Computed values

formula & system & method & remark & result \\
\hline
monoclinic zirconia & O–Ti complex (O$_{i}$–Ti$_{Zr}$), charge +1, spin 1/2, about C1 symmetry, nucleus: O with 1 O at 1.35 Å and 3 Zr at 2.20 to 2.78 Å, part of the defect and with the most spin & PBEsol on HSE06 geometries & - & ¹⁷O hyperfine coupling (A$_{xx}$ + A$_{yy}$ + A$_{zz}$)/3 -21.3 MHz; electron–nuclear dipolar coupling constant T for ¹⁷O (A∥ = A$_{iso}$ + 2T) -81.8 MHz; spin density integrated over the atom's Voronoi cell 0.452 electrons \\
interstitial carbon near the 4H-SiC(0001)/Al$_2$O$_3$ interface & 0.6 Å inside the a-Al$_2$O$_3$ layer from interface 2, the (000$\bar{1}$) C face of 4H-SiC, (1 C, 1 O) bonding in the +2 charge state, (1 Al, 1 C, 1 O) in the -4 charge state & HSE06 & one site in one model & integrated spin density in charge state -3 1 μ_B; shortest bond distance from the C atom, to a neighbouring O, charge state -3 1.283 Å; IAO partial charge on C (charge state -3) 0.10 e; max. Hirshfeld spin per atom (C, q = -3) 0.51 μ_B \\
Ti(CH$_3$)Cl$_3$ + H$_2$O$_2$ → Ti(OOH)Cl$_3$ + CH$_4$ protolysis transition state in the gas phase & singlet reaction channel & ωB97X-D3(BJ) & - & length of the developing hydrogen–carbon bond 1.47 Å; Mayer bond order (MBO) of the H–C bond being formed 0.33 \\
amorphous mixed oxide of indium, gallium and zinc in the atomic proportions 4:1:1 & O atom (bonded to 2 In and 2 Zn; 2.94 Å from the defect) at an O vacancy with one H 4.1 Å away (charge -1; as H on metal; the missing O was bonded to 3 In and 1 Ga; the metals nearest to the vacant site are In at 1.6 Å, In at 1.7 Å, In at 2.5 Å, In at 3.3 Å and In at 3.4 Å) & r2SCAN & such values missed their lab check; a learned potential made the glass; it may ionize in a larger cell; metals trap two of the electrons, and in HSE06 such forms are almost never as stable as charge +1 & NQCC C_Q for ¹⁷O -1.96 MHz; quadrupolar asymmetry parameter η$_Q$ 0.44 \\
a free-standing (100) film of 8 cation layers cut from tetragonal (P42/nmc) Hf0.5Zr0.5O2 & indexed on a 3.6 × 3.6 × 5.2 Å cell, Hf and Zr in alternate planes, with 3 NH3 taken up on each face per 37 Å² cell & one-shot HSE06 on r²SCAN+rVV10 orbitals and geometries & not checked against measurements; some molecules are loosely bound and turn easily; sensitive to the arrangement of H; the k-mesh can miss a band edge & average ionization potential of the two surfaces 5.56 eV; electron affinity χ (two-surface average) 0.70 eV; computed VBM–CBM gap (counting any surface states) 4.86 eV \\
indium zinc oxide (amorphous, 5 In per 1 Zn) & In atom (neighbours O at 2.10, 2.15, 2.21 and 2.25 Å; H at 1.83 Å; nearest metal In at 3.53 Å; 1.83 Å from the defect) at an O vacancy holding two H (charge 0; as two H on metals; the missing O was bonded to 3 In; nearest metals In at 2.0 Å, In at 2.1 Å, In at 2.2 Å, In at 3.3 Å and Zn at 3.3 Å) & r²SCAN ΔSCF & not checked against measurements; a learned potential made the glass & In 3d XPS binding energy shift vs. the mean over In atoms in the defect-free film 0.10 eV \\
layer of N atoms adsorbed on the Mo(111) surface & N coverage of 5.8 atoms/nm² & r²SCAN+rVV10 on rescaled rev-vdW-DF2 geometries & the same calculation in rev-vdW-DF2 missed its lab check on pure metals & average binding energy per N with μ_N = E(NH$_3$, g) − (3/2) E(H$_2$, g), negative if exothermic -0.72 eV \\
HfO$_2$ on Si(001) with an interfacial SiO$_2$ layer & interstitial O (charge 0; 6.5 Å into the Si from the Si/SiO2 interface at the channel's upper face; nearest its centre are O at 0.0 Å, Si at 1.6 Å and Si at 1.6 Å) in a stack & PBEsol on HSE06 geometries & atoms' shifts narrowly missed their lab check; one small model of the interface & defect-induced Si 2p core-level binding energy shift (initial-state approximation, mean of 2 atoms at 1.6 Å from the defect centre) 0.20 eV; defect-induced Si 2p core-level binding energy shift (initial-state approximation, mean of 2 atoms at 3.0 Å from the defect centre) -0.18 eV; defect-induced Si 2p core-level binding energy shift (initial-state approximation, mean of 2 atoms at 3.1 Å from the defect centre) -0.17 eV; defect-induced Si 2p core-level binding energy shift (initial-state approximation, mean of 2 atoms at 3.2 Å from the defect centre) -0.15 eV; defect-induced Si 2p BE shift in the initial-state approximation (one atom, 3.7 Å from the defect center) 0.06 eV; defect-induced Si 2p BE shift in the initial-state approximation (one atom, 3.8 Å from the defect center) 0.06 eV \\